Simulation summary

With r2SCAN, we obtain for the Σ57 (871)[-111] symmetric tilt grain boundary in bcc Ta (remark: not checked against measurements) a Griffith work of fracture of the perfect crystal on the boundary planes of 5.38 J/m2.

With r2SCAN, we obtain for the Σ83 (735)[11-2] symmetric tilt grain boundary in diamond-cubic Ge (remark: not checked against measurements) a Griffith work of fracture of the perfect crystal on the boundary planes of 2.36 J/m2.

With r2SCAN, we obtain for the (114)[1-10] symmetric tilt grain boundary in β-Sn (remark: not checked against measurements) a Griffith work of fracture of the perfect crystal on the boundary planes of 0.89 J/m2.

With r2SCAN, we obtain for the Σ3 (111)[1-10] symmetric tilt grain boundary in bcc Fe (remark: not checked against measurements) a Griffith work of fracture of the perfect crystal on the boundary planes of 5.53 J/m2.

With r2SCAN, we obtain for the Σ7 (41-50)[0001] symmetric tilt grain boundary in hcp Zr (remark: not checked against measurements) a Griffith work of fracture of the perfect crystal on the boundary planes of 3.72 J/m2.

Calculations on the Σ15 (5-12)[11-2] symmetric tilt grain boundary in diamond-cubic C with r2SCAN (remark: not checked against measurements) yield a Griffith work of fracture of the perfect crystal on the boundary planes of 10.69 J/m2.

With r2SCAN, we obtain for the (20-25) TB in WC-type MoP (remark: not checked against measurements) a Griffith work of fracture of the perfect crystal on the boundary planes of 5.26 J/m2.

Calculations on the Σ33 (225)[1-10] symmetric tilt grain boundary in fcc Ag with r2SCAN (remark: not checked against measurements) yield a Griffith work of fracture of the perfect crystal on the boundary planes of 2.12 J/m2.

Calculations on the (310) twin boundary in monoclinic HfO2 with r2SCAN (remark: not checked against measurements) yield a Griffith work of fracture of the perfect crystal on the boundary planes of 4.73 J/m2.

Calculations on the Σ43 (556)[1-10] symmetric tilt grain boundary in bcc Nb with r2SCAN (remark: not checked against measurements) yield a Griffith work of fracture of the perfect crystal on the boundary planes of 5.07 J/m2.

Calculations on the Σ3 (77-5)/(-1 -1 11) asymmetric tilt boundary with a [1-10] tilt axis in diamond-structured Si with r2SCAN (remark: not checked against measurements) yield a Griffith work of fracture of the perfect crystal on the boundary planes of 3.57 J/m2.

Calculations on the (31-43) TB in WC-type TaN with r2SCAN (remark: not checked against measurements) yield a Griffith work of fracture of the perfect crystal on the boundary planes of 6.88 J/m2.